Computed values

electron-induced ion-pair dissociation of gaseous GaCl2(OH2) into H2O⁺ and GaCl2⁻ by ωB97M-V//ωB97X-D3(BJ) (remark: not checked against measurements) -> thermochemical threshold energy at 0 K 9.96 eV
free-standing (01-11) film of 3 cation layers cut from hexagonal (P-3m1) La2O3, clean slab, indexed to a 3.9 × 3.9 × 6.1 Å bulk cell by r2SCAN+rVV10 (remark: not checked against measurements) -> spacing between cation layers 1 and 2 (counted from the surface, mean of both faces) 2.936 Å
(111) superlattice composed of the perovskites SrTiO3 and CaTiO3, 1 and 1 cation planes in turn, stress-free, space group Pmn21, pseudocubic axes a ≤ b ≤ c by LDA (remark: not checked against measurements; the cell is polar, so this may be a frozen ferroelectric's response; omits the quantum motion that keeps real SrTiO3 non-polar) -> ionic polarization from formal charges 6.4 μC/cm²
[Ru(OH)2(H2O)4]⁺(aq)/[Ru(OH)2(H2O)4](aq) half-cell by ωB97M-V/SMD//B3LYP-D4 with 12 explicit outer waters (remark: the method's mean absolute error on like measurements is 0.19 V) -> standard reduction potential vs SHE -0.59 V
gas-phase dissociative ionization e⁻ + InH3(SMe2) → InH3⁺ (as loosely held pieces) + Me2S + 2 e⁻ by PBE0-D3(BJ)//ωB97X-D3(BJ) (remark: not checked against measurements) -> thermochemical threshold energy at 0 K 10.14 eV
am-SiO2 with a surface OH concentration of 4.1 per nm², C atom (in C7H20NSi, which has no bond to the surface; bonded to 2 H, N and C; one of 2 alike) of reacted SiMe3(NEt2) (turned into C7H20NSi (with H from the slab, with no bond to the surface)), adsorbate coverage of 0.69 per nm² by PBEsol ΔSCF on r2SCAN+rVV10 geometries (remark: not checked against measurements; one small patch, and a learned potential made the glass; the surface is metastable, as it has a lower form; other products may be lower) -> core-level C 1s binding-energy shift (relative to C bonded to 2 H, N and C in gaseous SiMe3(NEt2)) 0.86 eV
non-crystalline InGaZnO4 formed by cooling at 3 kelvin per picosecond, O atom (neighbours Ga at 1.83 Å (which has 4 O), Zn at 1.89 Å (3 O), Zn at 1.97 Å (4 O); 2.54 Å from the defect) at an O vacancy holding one H (charge -1; as H on metal; the missing O was bonded to 1 Ga and 2 Zn; nearest metals Ga at 1.8 Å, Zn at 2.0 Å, Zn at 2.7 Å, Ga at 3.0 Å and Ga at 3.3 Å) by r2SCAN (remark: such values missed their lab check; a learned potential made the glass; metals trap two of the electrons, and in HSE06 such forms are almost never as stable as charge +1; includes a lasting rearrangement of the glass) -> quadrupole coupling C_Q of ¹⁷O 5.11 MHz, field-gradient asymmetry η 0.63
B-O bond-breaking reaction in wet etching of borosilicate glass (modeled as a B(OH)2-OSi(OH)3 cluster) by aqueous HF, 3 extra explicit H2O, [etchant] = 1 M, associative pathway by DLPNO-CCSD(T)/CBS//B3LYP-D4 plus ωB97M-V/SMD solvation (remark: this method missed its lab check) -> Gibbs energy barrier at 25 °C (largest rise from the reactants or any minimum reached first) 60.1 kJ/mol, log10 of the Eyring rate per bond in s⁻¹ (25 °C, 1 mol/L of etchant) 2.3
Pca2₁ ZrO2, (001)-oriented layer strained biaxially by +2%, whole-crystal polarization flip by way of the tetragonal polymorph by HSE06 on r2SCAN+rVV10 geometries -> calculated band gap (at the transition state) 5.77 eV
cyclo[CH2CH2CH2CH2CH2CH2]* on Ir(211) by r2SCAN+rVV10//rev-vdW-DF2 (remark: the same calculation in rev-vdW-DF2 missed its lab check on binding energies) -> harmonic free energy of adsorption at 10 Pa (200 °C) 0.02 eV, harmonic free energy of adsorption at 10 Pa (300 °C) 0.25 eV, harmonic free energy of adsorption at 10 Pa (400 °C) 0.47 eV
adsorbate-free Cu(111), etch step HCl(g) → Cl (on 3 Cu) + H (on 3 Cu) (HCl breaking its H-Cl bond), lateral cell area of 0.88 nm² by transition-state theory on RPBE//r2SCAN+rVV10 (remark: not checked against measurements) -> log10 of the rate of crossing the barrier in s⁻¹ (from the gas at 1 Torr, per free site, 25 °C) -4.0, log10 of the rate of crossing the barrier in s⁻¹ (from the gas at 1 Torr, per free site, 250 °C) -0.7, log10 of the rate of crossing the barrier in s⁻¹ (from the gas at 1 Torr, per free site, 600 °C) 1.2
CH3OH on the Sc/Si-terminated ScSi(010) surface (c < a < b setting) by detailed balance with unit sticking on rev-vdW-DF2 (remark: this method missed its lab check on binding energies; the program warned about an electronic state) -> log10 of the desorption rate constant in s⁻¹ (200 °C) 6.3, log10 of the desorption rate constant in s⁻¹ (300 °C) 7.9, log10 of the desorption rate constant in s⁻¹ (400 °C) 9.0